crystal & space group & case & theory & remark & result \\
\hline
polar orthorhombic HfO2 & #29 & Ta dopant on a Hf site (TaHf), overall spin moment 0 μB when the defect charge is +1, 1 μB when it is 0 & HISS & such values missed their lab check & emission FWHM at 0 K for electron capture in charge state +1 0.55 eV; luminescence band width at 0 K for capture of a hole by the defect with charge 0 0.57 eV \\
HfO4Zr & #7 & Cu dopant on a Hf site (CuHf), overall spin moment 2 μB when the defect charge is -1, 1 μB when it is -2 & DD-r2SCAN & such values missed their lab check & emission FWHM at 0 K for electron capture in charge state -1 0.57 eV \\